DFT results

When Ca2NiPdO6 (R-3) (R-3 order with 100% unlike pairs) is calculated with PET-MAD-S 1.6 (machine-learned potential), the volume is 11.9 Å³ per atom.

When rhombohedral MoLu6O12 (#148) is calculated with r²SCAN, the volume is 12.7 Å³ per atom.

We ran PBE on Ho2NdNiAl11 intermetallic (#44) and found that its volume is 19.3 Å³ per atom.

We ran r²SCAN on Nb5W4Co (P4/mmm) (-1.5% biaxial strain in the (100) plane) (remark: not the ground state; doubtful) and found that its volume is 16.1 Å³ per atom.